Simulation summary

With r²SCAN, we obtain for alpha-B (R-3m) a theoretical density of 2.48 g/cm^3, a decomposition energy (negative if stable) of 0 meV/atom and an E_coh of 6.19 eV/atom. In experiments on B (amorphous), the density is 2.35 g/cm³. In experiments on B (phase not stated), the cohesive energy is 563 kJ/mol (enthalpy of atomization).

Calculations on GaAlO₃ (Pna2₁, No. 33) with r²SCAN yield a formation energy from the elements of -2.7 eV/atom.